Simulation summary

crystal, space group, case, theory, remark, result
MnAl12, Im-3, "Ag substituting for Mn, 1 in 4", r2SCAN+rVV10, -, density of states within about 0.4 eV of the Fermi level 0.308 states/eV per atom
Si₂Te, "Cmcm, orthorhombic", "sheet, 1 layer", r2SCAN+rVV10, -, theoretical band gap 0.0 eV
Bi2S2Te, Fmmm, -, SCAN, -, theoretical band gap 0.0 eV
Hf2CoN2, I4/mmm, "(001) surface, 17.4 Å film", DFT-PBEsol, -, work function 2.9 eV
BaMgPt₂Zn, "I-4m2, tetragonal", "Ir_{Pt}, 1 in 10", GAM, -, density of states within about 0.4 eV of the Fermi level 0.364 states/eV per atom
TiCuSb, "I4/mmm, tetragonal", "V_{Cu}⁰, 30-atom cell, from the pure elements", DFT-PBEsol, -, formation energy 0.4 eV
MgZn₅Se₂Te₄, "P3m1, trigonal", "Mg_{Se}⁰ (site 2 of 2), 36-atom cell", DFT-r2SCAN, -, mean outward shift of the defect site's first shell of neighbours 0.175 Å; largest shift of a host atom 0.204 Å
Mg2PdAl, P63/mmc, "(11-20) surface, 10.9 Å film", EAM (force field), -, surface energy 0.8 J/m²
CaAg2Zn2, I4/mmm, "neutral Ca vacancy, 25-atom cell, from the pure elements", DFT-HSE06, doubtful: it includes the strain energy of another functional's geometry, formation energy 2.6 eV
Co₇Ge, "Pmm2, orthorhombic", "Co_{Ge}⁰, 32-atom cell, Ge-rich", PET-OMat-S (machine-learned potential), -, formation energy 0.3 eV
CaRu₂SO₅, "Cm, monoclinic", -, SevenNet-0 (machine-learned potential), -, volume 14 Å³ per atom
Sr₃MgIn₂, "P2/m, monoclinic", -, DFT-r2SCAN, -, volume 34 Å³ per atom
VIr3, Pm-3m, "Mg substituting for V, 1 in 8", rev-vdW-DF2, doubtful: it includes the strain energy of another functional's geometry, substitution energy 0.7 eV
MgHg3S3Se, R3m, "(11-20) surface, 8.3 Å film", DFT-HSE06, -, theoretical smallest direct gap 1.896 eV
Ba₂CP₂Br₂, "C2/m, monoclinic", -, DFT-r2SCAN, -, shear modulus (Hill average) 8.41 GPa; Young's modulus (Hill average) 22.88 GPa; Poisson's ratio (Hill average) 0.360; longitudinal speed of sound in a polycrystal 3.266 km/s; transverse speed of sound in a polycrystal 1.528 km/s; elastic Debye temperature 158.9 K
Y₂Cu₇Al, "P-4m2, tetragonal", -, SOGGA11, -, density of states within about 0.4 eV of the Fermi level 0.527 states/eV per atom